Calculated properties

[MACE-MPA-0 (machine-learned potential)] (100)-oriented tetragonal VMo surface (No. 129), film thickness 12.2 Å (remark: doubtful: the cells may differ in a second way, such as a distortion that only some of them made, so their differences needn't come from the stated change): surface energy = 3.2 J m⁻²
[DFT-PBEsol] TiPt2CuAl2 (P2/m), (110) surface, 11.3 Å film: surface energy = 0.9 J m⁻²
[PET-OMat-S (machine-learned potential)] (100)-oriented orthorhombic Ba3In2Ge2 surface (No. 71), film thickness 8.9 Å: surface energy = 0.5 J m⁻²
[DFT-PBEsol] (100)-oriented tetragonal TiFe2Co5 surface (No. 139), film thickness 3.9 Å (remark: doubtful): surface energy = 2.6 J m⁻²
[BLYP] FePd2Au (P4/mmm), (110) surface, 5.9 Å film (remark: doubtful: it includes the strain energy of another functional's geometry): surface energy = 1.0 J m⁻²
[DFT (LDA)] (10-10)-oriented hexagonal NaGeSb surface (No. 186), film thickness 3.5 Å (remark: doubtful: it includes the strain energy of another functional's geometry): surface energy = 0.5 J m⁻²
[mBEEF] (110)-oriented L10 PdCd surface, film thickness 8.5 Å (remark: doubtful: it includes the strain energy of another functional's geometry): surface energy = 1.0 J m⁻²
[DFT-HSE06] (110)-oriented tetragonal Ga2SiSe surface (No. 122), film thickness 10.0 Å: surface energy = 0.7 J m⁻²
[DFT-r2SCAN] (100)-oriented tetragonal AgGa2AsSe2 surface (No. 119), film thickness 6.0 Å: surface energy = 0.6 J m⁻²
[SevenNet-0 (machine-learned potential)] YPdAuAg (I-4m2), (100) surface, 6.2 Å film: surface energy = 0.9 J m⁻²
[PET-OMat-S (machine-learned potential)] Sc6Zr2Ag (P-62m), (10-10) surface, 7.3 Å film: surface energy = 1.3 J m⁻²
[DFT-HSE06] (11-20)-oriented rhombohedral iridium trioxide surface (No. 167), film thickness 4.8 Å (remark: doubtful: it includes the strain energy of another functional's geometry): surface energy = 0.9 J m⁻²
[DFT-HSE06] (010)-oriented orthorhombic ZrMoSi surface (No. 62), film thickness 3.5 Å (remark: doubtful: it includes the strain energy of another functional's geometry): surface energy = 2.5 J m⁻²
[DFT-r2SCAN] (10-10)-oriented rhombohedral Sc4PtCu2Ga surface (No. 166), film thickness 6.6 Å: surface energy = 1.5 J m⁻²
[PET-MAD-S 1.6 (machine-learned potential)] (010)-oriented monoclinic LaRuSi2 surface (No. 11), film thickness 10.2 Å: surface energy = 1.5 J m⁻²
[MS0] (110)-oriented tetragonal AuCu4 surface (No. 139), film thickness 7.7 Å (remark: doubtful: it includes the strain energy of another functional's geometry): surface energy = 1.5 J m⁻²; vs observed: Cu0.8Au0.2 (alloy): mean surface energy 1.16 J/m² (1123 K)
[HSE12] (100)-oriented tetragonal BaMn2Bi2 surface (No. 139), film thickness 6.8 Å (remark: not the ground state; doubtful: it includes the strain energy of another functional's geometry): surface energy = 1.1 J m⁻²
[DFT-PBEsol] (010)-oriented monoclinic BiAs3Se6 surface (No. 11), film thickness 5.7 Å: surface energy = 0.4 J m⁻²
[r2SCAN+rVV10] (11-20)-oriented trigonal InAl2NAs2 surface (No. 156), film thickness 3.9 Å: surface energy = 0.7 J m⁻²
[PET-OMat-S (machine-learned potential)] (110)-oriented orthorhombic Co4Ni3 surface (No. 71), film thickness 10.0 Å: surface energy = 2.1 J m⁻²
[DFT-HSE06] (10-10)-oriented hexagonal ScAg3Zn2 surface (No. 194), film thickness 3.9 Å (remark: doubtful: it includes the strain energy of another functional's geometry): surface energy = 1.0 J m⁻²
[PET-MAD-S 1.6 (machine-learned potential)] (001)-oriented orthorhombic Sc3As2S surface (No. 71), film thickness 11.3 Å: surface energy = 1.5 J m⁻²
[DFT-HSE06] (0001)-oriented rhombohedral Cu2Sn3 surface (No. 167), film thickness 5.2 Å (remark: doubtful: it includes the strain energy of another functional's geometry): surface energy = 0.7 J m⁻²
[PET-OMat-S (machine-learned potential)] (001)-oriented triclinic Cu7GaAl4 surface (No. 2), film thickness 19.0 Å: surface energy = 1.0 J m⁻²